Calculations on the reaction aniline → C6H6N* + H* (by C-H scission) on bare Ta(110) (1.23 nm² cell) with r2SCAN+rVV10 yield a q<sub>Bader</sub> of the reacting Ta atom at the transition state of 0.49 e, a q<sub>Bader</sub> of the reacting C atom at the transition state of -0.53 e and a q<sub>Bader</sub> of the reacting H atom at the transition state of -0.21 e.